Calculated properties

GFN1-xTB (tight binding) run on Sn2Si3Ge5C10 [No. 5] finished: arithmetic mean of the Voigt and Reuss shear moduli = 107.5 GPa, Young's modulus E in the Hill approximation = 267.8 GPa, highest Gamma-point phonon wavenumber of the calculated cell = 760.3 cm^-1, mixing energy relative to SnSi4C5 and SnGe4C5 in the I-4m2 structure = -47.29 meV/atom, VRH Poisson's ratio = 0.246, calculated Vickers hardness (empirical relation) = 16.23 GPa
PET-MAD-S 1.6 (machine-learned potential) run on HgTe (110) [No. 216], 9.2 Å film finished: specific surface energy = 0.19 J/m^2
r2SCAN meta-GGA run on ilmenite-type TiNiO3 (remark: not the ground state) finished: maximum local spin moment = 1.611 μ_B; vs expt.: ordered moment = 2.25 μB (ilmenite, for Ni)
SevenNet-l3i5 (machine-learned potential) run on GaInAl10N12 [No. 12] finished: bulk modulus B0 = 245 GPa
PET-OMat-S (machine-learned potential) run on AuCuSn2 [Imm2], (010) surface, 16.0 Å film finished: specific surface energy = 0.87 J/m^2
DFT (PBE) run on ZrHfO4 (001) [No. 4], 5.2 Å film finished: calculated E_gap = 2.41 eV
DFT (PBE) run on SnTiSe4 [No. 10], atomically thin sheet, 1 layer finished: density of states within about 0.2 eV of the Fermi energy = 0.208 states/eV per atom
HSE06@PBE run on Mg3B2O6 [No. 58] finished: calculated largest spacing between adjacent energy levels near the Fermi level = 7.286 eV, calculated E_LUMO − E_HOMO = 7.286 eV
PBE+D3(BJ) run on GaInSSe [No. 156], Sb replacing S (next to 3 Ga), 25% Sb finished: unit-cell parameter a = 3.820 Å, c = 16.45 Å, mean dopant–neighbour distance over the 3 closest atoms = 2.760 Å, atomic volume change ΔΩ/Ω0 = 2.854 %
DFT (PBE) run on Pb2Sn2PdFe [No. 5] finished: density of states within about 0.4 eV of the Fermi energy = 0.683 states/eV per atom, degree of spin polarisation around EF = -33.46 %, maximum local spin moment = 2.177 μ_B
DFT (PBEsol) run on Ni3Fe2Mn (110) [No. 47], 4.0 Å film finished: mean nearest-neighbour distance = 2.368 Å, distance between the top and bottom atomic planes of the slab = 2.450 Å, smallest interatomic separation = 2.349 Å
SevenNet-l3i5 (machine-learned potential) run on YLa2H6F3 [No. 166] finished: arithmetic mean of the Voigt and Reuss shear moduli = 23.10 GPa, Young's modulus E in the Hill approximation = 63.87 GPa, highest Gamma-point phonon wavenumber of the calculated cell = 1754 cm^-1, mixing energy relative to LaH2F and YH2F in the P6/mmm structure = 6.026 meV/atom
Stillinger-Weber (force field) run on zinc-blende CdS (110), 14.6 Å film finished: specific surface energy = 0.92 J/m^2
HSE06@PBE run on 9R-ZnS [R3m] finished: calculated largest spacing between adjacent energy levels near the Fermi level = 3.193 eV, calculated E_LUMO − E_HOMO = 3.193 eV; vs expt.: ZnS (phase not stated): band gap = 3.54 eV (300 K, direct)
revPBE run on Cd3Ca, (111)-oriented slab, about 13 Å thick, with Y for the outermost Ca finished: work function = 3.33 eV
r2SCAN meta-GGA run on HfTa4C5 [R-3m], Ti substituting for Hf, 1 in 4 finished: substitution energy = 0.22 eV
MACE-MPA-0 (machine-learned potential) run on C11b CuHf2, neutral Cu vacancy, 27-atom cell, Hf-rich finished: defect formation enthalpy ΔHf = 0.78 eV
LDA (VWN) run on ReMoS4 [No. 8], atomically thin sheet, 3 layers finished: density of states within about 0.2 eV of the Fermi energy = 0.450 states/eV per atom
DFT (PBEsol) run on B4N3P (010) [No. 8], 6.5 Å film finished: specific surface energy = 0.98 J/m^2
DFT (PBEsol) run on AlInP2 [No. 156] finished: conduction-band effective mass = 0.30 m0
PET-OMat-S (machine-learned potential) run on Al2In5P6As [No. 44] finished: ΔEf = -0.32 eV/atom
DFT (PBEsol) run on Na4BrCl3 [No. 221] finished: direction-averaged optical dielectric constant = 2.659, directionally averaged long-wavelength refractive index = 1.631, refractive index difference ne − no = 0.000
PBE+D3(BJ) run on InSbSeTe2 [No. 160] finished: unit-cell parameter a = 4.222 Å, c = 28.39 Å, mass density = 6.487 g/cm^3, mean nearest-neighbour distance = 2.905 Å, average interlayer spacing = 9.462 Å
HSE06@PBE run on wurtzite GaAs [P63mc], (10-10) surface, 6.9 Å film finished: calculated E_gap = 1.75 eV; vs expt.: bulk GaAs (F-43m): band gap = 1.42 eV (300 K, bulk)
revPBE run on AuO2, (001)-oriented slab, about 7 Å thick, with Sb for the outermost Au (remark: doubtful) finished: work function = 5.91 eV
DFT (PBE) run on alpha-Fe (001), 9.9 Å film finished: net magnetization = 2.54 μB/atom
DFT (PBEsol) run on B20 MnSi [P213], (001) surface, 6.8 Å film finished: density of states within about 0.2 eV of the Fermi energy = 0.629 states/eV per atom, degree of spin polarisation around EF = -32.22 %, maximum local spin moment = 2.769 μ_B
HSE06 hybrid DFT run on VTiO4 [No. 7] finished: net magnetization = 0.17 μB/atom
DFT (PBEsol) run on NiPdSi2 [No. 11] finished: volume per atom = 13.2 A^3/atom
SCAN run on SnGeO4 [Cmmm], (010) surface, 13.3 Å film finished: valence band maximum below the vacuum level = 7.81 eV
r2SCAN meta-GGA run on β-cristobalite SiO2 [No. 122], N replacing O, 1 in 16 finished: calculated largest spacing between adjacent energy levels near the Fermi level = 3.688 eV, calculated E_LUMO − E_HOMO = 1.692 eV; vs expt.: undoped SiO2 (amorphous, fused silica): band gap = 8.9 eV
DFT (PBE) run on Cr3CoS4Br4, sheet finished: electron affinity (EA) = 5.67 eV